We ran r²SCAN on HSE06 geometries on C on N's site next to interstitial O in beta-Si3N4 (P63/m) (charge 0, spin 1/2, on the N site with 3 Si at a mean 1.74 Å, about Cs symmetry, nucleus: Si with 3 N at 1.71 to 1.74 Å and 1 C at 1.85 Å, 2.4 Å from the atom with the most spin) (remark: the isotropic part lacks core polarization) and found that its isotropic ²⁹Si hyperfine coupling a is 7.85 MHz and its axial ²⁹Si hyperfine coupling b (A∥ = a + 2b) is 0.79 MHz.
When Zn on Si's site next to interstitial O in diamond cubic Si (Fd-3m) (charge -1, spin 1/2, about Cs symmetry, nucleus: Si with 3 Si at 2.33 to 2.36 Å and 1 Zn at 2.36 Å, 3.46 Å from the atom with the most spin) is calculated with r²SCAN on HSE06 geometries (remark: the isotropic part lacks core polarization), the isotropic ²⁹Si hyperfine coupling a is -122 MHz and the axial ²⁹Si hyperfine coupling b (A∥ = a + 2b) is -16.6 MHz.
We ran r²SCAN on HSE06 geometries on the titanium–vacancy complex (Ti$_\text{Si}$–Va$_\text{Si}$) in 4H-SiC (P6$_3$mc, No. 186) (4H polytype, charge -2, spin 1, on the hexagonal site of Si and the quasi-cubic site of Si, about Cs symmetry, nucleus: Si with 4 C at 1.83 to 1.91 Å, 1.83 Å from the atom with the most spin, mean of 2 alike, the 3rd highest in isotropic coupling's size of 3 such) (remark: the isotropic part lacks core polarization) and found that its isotropic ²⁹Si hyperfine coupling a is 10.9 MHz and its axial ²⁹Si hyperfine coupling b (A∥ = a + 2b) is -0.46 MHz.
When the boron–nitrogen complex (B$_\text{Si}$–N$_\text{O}$) in α-quartz SiO$_2$ (P3$_2$21, No. 154) (charge -1, spin 1/2, about C1 symmetry, nucleus: Si with 4 O at 1.58 to 1.63 Å, 3.71 Å from the atom with the most spin) is calculated with HSE06 (remark: the isotropic part lacks core polarization), the isotropic ²⁹Si hyperfine coupling a is -2.51 MHz and the axial ²⁹Si hyperfine coupling b (A∥ = a + 2b) is -0.54 MHz.
We ran PBEsol on HSE06 geometries on oxygen-site nitrogen (N$_\text{O}$) in HfSiO$_4$ (I4$_1$/amd, No. 141) (charge 0, spin 1/2, about Cs symmetry, nucleus: Si with 3 O at 1.62 Å and 1 N at 1.71 Å, 1.71 Å from the atom with the most spin) (remark: the isotropic part lacks core polarization) and found that its isotropic ²⁹Si hyperfine coupling a is 31.0 MHz and its axial ²⁹Si hyperfine coupling b (A∥ = a + 2b) is 0.98 MHz.
We ran PBEsol on HSE06 geometries on the vacancy–hydrogen complex (Va$_\text{Si}$–H$_\text{i}$) in zinc-blende Si$_{0.5}$Ge$_{0.5}$ (an ordered alloy, charge 0, spin 1/2, about Cs symmetry, nucleus: Si with 4 Ge at 2.40 to 2.41 Å, 2.4 Å from the atom with the most spin, mean of 2 alike) (remark: the isotropic part lacks core polarization) and found that its isotropic ²⁹Si hyperfine coupling a is -7.99 MHz and its axial ²⁹Si hyperfine coupling b (A∥ = a + 2b) is -3.46 MHz.
When an oxygen antisite on the nitrogen site (O$_\text{N}$) in sinoite (Si$_2$N$_2$O) (charge -2, spin 1/2, about C1 symmetry, nucleus: Si with 1 O at 1.71 Å and 2 N at 1.78 to 1.82 Å, 2.58 Å from the atom with the most spin) is calculated with HSE06 (remark: this charge is never the stable one; the isotropic part lacks core polarization), the isotropic ²⁹Si hyperfine coupling a is 123 MHz and the axial ²⁹Si hyperfine coupling b (A∥ = a + 2b) is -16.9 MHz.